{"formula": "tetragonal LiYO2", "sg": "I41/amd", "xc": "DD-r2SCANH with spin-orbit coupling", "DD-r²SCANH direct–fundamental gap difference Eg,dir − Eg [eV]": 0.01}
{"formula": "rubidium thallium selenide RbTlSe2", "sg": "#140", "xc": "DD-r2SCANH with spin-orbit coupling", "DD-r²SCANH direct–fundamental gap difference Eg,dir − Eg [eV]": 0.14}
{"formula": "Li4SbS2Br3", "sg": "#11", "xc": "DD-r2SCANH with spin-orbit coupling", "DD-r²SCANH direct–fundamental gap difference Eg,dir − Eg [eV]": 0.17}
{"formula": "Lu2TeO6", "sg": "#19", "xc": "DD-r2SCANH with spin-orbit coupling", "DD-r²SCANH direct–fundamental gap difference Eg,dir − Eg [eV]": 0.04}
{"formula": "I-Cu2MoS4", "sg": "I-42m", "xc": "DD-r2SCANH with spin-orbit coupling", "DD-r²SCANH direct–fundamental gap difference Eg,dir − Eg [eV]": 0.36}
{"formula": "Pd3S4Br2", "sg": "#12", "xc": "DD-r2SCANH with spin-orbit coupling", "DD-r²SCANH direct–fundamental gap difference Eg,dir − Eg [eV]": 0.30}
{"formula": "ScKP2O6", "sg": "#194", "xc": "DD-r2SCANH", "DD-r²SCANH direct–fundamental gap difference Eg,dir − Eg [eV]": 0.19}
{"formula": "cesium aluminum oxide Cs3AlO3", "sg": "#14", "xc": "DD-r2SCANH with spin-orbit coupling", "DD-r²SCANH direct–fundamental gap difference Eg,dir − Eg [eV]": 0.00}
{"formula": "lead zinc tungsten oxide Pb2ZnWO6", "sg": "#31", "xc": "DD-r2SCANH with spin-orbit coupling", "DD-r²SCANH direct–fundamental gap difference Eg,dir − Eg [eV]": 0.05}
{"formula": "lithium thallium oxide LiTlO2", "sg": "#141", "xc": "DD-r2SCANH with spin-orbit coupling", "DD-r²SCANH direct–fundamental gap difference Eg,dir − Eg [eV]": 1.29}
{"formula": "CsK2AuO2", "sg": "Pnma", "xc": "DD-r2SCANH with spin-orbit coupling", "DD-r²SCANH direct–fundamental gap difference Eg,dir − Eg [eV]": 0.07}
{"formula": "demicheleite-(I) (BiSI)", "xc": "DD-r2SCANH with spin-orbit coupling", "DD-r²SCANH direct–fundamental gap difference Eg,dir − Eg [eV]": 0.04}